Relaxed structures from a DFT study of perovskite BaZrO3 with 1 Bi for Ba and 1 K for Ba in 8 formula units; lowest arrangement found, stress-free

They can include metastable forms, forms that only their symmetry keeps from distorting, and reference structures, such as a clean host or a free molecule. Many lattices were held, and may come from another functional. Learned potentials proposed many of the starting structures, and made any amorphous part.

A crystal, started in the perovskite structure (Ba6BiKZr8O24), loosely relaxed in PBEsol with the lattice free:
{"group": "P4mm", "cell": {"a": 8.357, "c": 8.346}, "sites": [["Ba", "1a", 0, 0, 0.4821], ["Ba", "1b", 0.5, 0.5, 0.0225], ["Ba", "2c", 0, 0.5, 0.0053], ["Ba", "2c", 0, 0.5, 0.4864], ["Bi", "1a", 0, 0, 0.9274], ["K", "1b", 0.5, 0.5, 0.4873], ["O", "4d", 0.2357, 0.2357, 0.5054], ["O", "4d", 0.2635, 0.2635, 0.0014], ["O", "4e", 0, 0.2284, 0.7795], ["O", "4e", 0, 0.2571, 0.2502], ["O", "4f", 0.2306, 0.5, 0.7457], ["O", "4f", 0.2482, 0.5, 0.2583], ["Zr", "4d", 0.2494, 0.2494, 0.2484], ["Zr", "4d", 0.2554, 0.2554, 0.7484]]}

A crystal, started in the perovskite structure (Ba6BiKZr8O24), loosely relaxed in PBEsol with the lattice free:
{"group": "P4mm", "cell": {"a": 8.345, "c": 8.375}, "sites": [["Ba", "1a", 0, 0, 0.522], ["Ba", "1b", 0.5, 0.5, 0.5185], ["Ba", "2c", 0, 0.5, 0.5139], ["Ba", "2c", 0, 0.5, 0.9978], ["Bi", "1b", 0.5, 0.5, 0.0771], ["K", "1a", 0, 0, 0.9884], ["O", "4d", 0.2447, 0.2447, 0.9996], ["O", "4d", 0.2581, 0.2581, 0.4951], ["O", "4e", 0, 0.25, 0.7342], ["O", "4e", 0, 0.2691, 0.2565], ["O", "4f", 0.2419, 0.5, 0.7452], ["O", "4f", 0.2717, 0.5, 0.227], ["Zr", "4d", 0.2446, 0.2446, 0.2517], ["Zr", "4d", 0.2507, 0.2507, 0.7562]]}

A crystal, started in the perovskite structure (Ba6BiKZr8O24), relaxed in PBEsol with the lattice free:
{"group": "Pm", "cell": {"a": 8.358, "b": 8.303, "c": 8.379, "beta": 90.31}, "sites": [["Ba", "1a", 0.5048, 0, 0.5039], ["Ba", "1a", 0.5074, 0, 0.9855], ["Ba", "1a", 0.9895, 0, 0.5107], ["Ba", "1b", 0.5018, 0.5, 0.5048], ["Ba", "1b", 0.9895, 0.5, 0.9922], ["Ba", "1b", 0.9924, 0.5, 0.5008], ["Bi", "1b", 0.448, 0.5, 0.0537], ["K", "1a", 0.9909, 0, 0.9862], ["O", "1a", 0.2451, 0, 0.7575], ["O", "1a", 0.2895, 0, 0.2225], ["O", "1a", 0.7112, 0, 0.2475], ["O", "1a", 0.755, 0, 0.7323], ["O", "1b", 0.243, 0.5, 0.2399], ["O", "1b", 0.2549, 0.5, 0.7157], ["O", "1b", 0.7531, 0.5, 0.7316], ["O", "1b", 0.7798, 0.5, 0.2412], ["O", "2c", 0.0009, 0.2308, 0.2445], ["O", "2c", 0.0012, 0.2587, 0.7375], ["O", "2c", 0.2527, 0.2353, 0.4899], ["O", "2c", 0.2629, 0.2854, 0.994], ["O", "2c", 0.4982, 0.2952, 0.2344], ["O", "2c", 0.4997, 0.2373, 0.7344], ["O", "2c", 0.7481, 0.2505, 0.4902], ["O", "2c", 0.7493, 0.2467, 0.993], ["Zr", "2c", 0.2415, 0.2402, 0.2486], ["Zr", "2c", 0.2495, 0.2512, 0.7459], ["Zr", "2c", 0.7474, 0.2517, 0.7485], ["Zr", "2c", 0.75, 0.2498, 0.2424]]}

A crystal, started in the perovskite structure (Ba6BiKZr8O24), relaxed in r2SCAN+rVV10 with the lattice free:
{"group": "Pm", "cell": {"a": 8.382, "b": 8.331, "c": 8.398, "beta": 90.28}, "sites": [["Ba", "1a", 0.5045, 0, 0.5033], ["Ba", "1a", 0.5067, 0, 0.9857], ["Ba", "1a", 0.9896, 0, 0.5094], ["Ba", "1b", 0.5019, 0.5, 0.5049], ["Ba", "1b", 0.99, 0.5, 0.9909], ["Ba", "1b", 0.9935, 0.5, 0.4996], ["Bi", "1b", 0.4486, 0.5, 0.054], ["K", "1a", 0.9914, 0, 0.9858], ["O", "1a", 0.2464, 0, 0.7561], ["O", "1a", 0.2866, 0, 0.2253], ["O", "1a", 0.714, 0, 0.2477], ["O", "1a", 0.7532, 0, 0.7338], ["O", "1b", 0.2458, 0.5, 0.2375], ["O", "1b", 0.2526, 0.5, 0.7198], ["O", "1b", 0.754, 0.5, 0.7331], ["O", "1b", 0.7766, 0.5, 0.2416], ["O", "2c", 0.0011, 0.2333, 0.2441], ["O", "2c", 0.0011, 0.2569, 0.7384], ["O", "2c", 0.2524, 0.2382, 0.4897], ["O", "2c", 0.2633, 0.2833, 0.9943], ["O", "2c", 0.4982, 0.2938, 0.2327], ["O", "2c", 0.4996, 0.2392, 0.7351], ["O", "2c", 0.748, 0.2504, 0.4902], ["O", "2c", 0.7497, 0.2467, 0.9931], ["Zr", "2c", 0.2414, 0.2404, 0.248], ["Zr", "2c", 0.2495, 0.2511, 0.7462], ["Zr", "2c", 0.7475, 0.2516, 0.7485], ["Zr", "2c", 0.7502, 0.2499, 0.2418]]}

A crystal, started in the perovskite structure (Ba6BiKZr8O24), relaxed in LDA with the lattice free:
{"group": "Pm", "cell": {"a": 8.291, "b": 8.236, "c": 8.315, "beta": 90.3}, "sites": [["Ba", "1a", 0.5044, 0, 0.5032], ["Ba", "1a", 0.5076, 0, 0.9849], ["Ba", "1a", 0.9902, 0, 0.5102], ["Ba", "1b", 0.5018, 0.5, 0.5045], ["Ba", "1b", 0.9898, 0.5, 0.9923], ["Ba", "1b", 0.9931, 0.5, 0.5003], ["Bi", "1b", 0.4501, 0.5, 0.0524], ["K", "1a", 0.9897, 0, 0.9858], ["O", "1a", 0.2429, 0, 0.7602], ["O", "1a", 0.2923, 0, 0.2214], ["O", "1a", 0.7088, 0, 0.248], ["O", "1a", 0.7567, 0, 0.7319], ["O", "1b", 0.2414, 0.5, 0.2417], ["O", "1b", 0.2557, 0.5, 0.7142], ["O", "1b", 0.7519, 0.5, 0.7309], ["O", "1b", 0.7815, 0.5, 0.2412], ["O", "2c", 0.0007, 0.2283, 0.2434], ["O", "2c", 0.0009, 0.2602, 0.7383], ["O", "2c", 0.2519, 0.2335, 0.4905], ["O", "2c", 0.264, 0.2877, 0.9944], ["O", "2c", 0.4982, 0.297, 0.2353], ["O", "2c", 0.4994, 0.2356, 0.7339], ["O", "2c", 0.7481, 0.2463, 0.9933], ["O", "2c", 0.7485, 0.2505, 0.4905], ["Zr", "2c", 0.242, 0.2405, 0.2483], ["Zr", "2c", 0.2494, 0.2511, 0.7461], ["Zr", "2c", 0.7474, 0.2516, 0.7483], ["Zr", "2c", 0.7501, 0.2495, 0.2425]]}
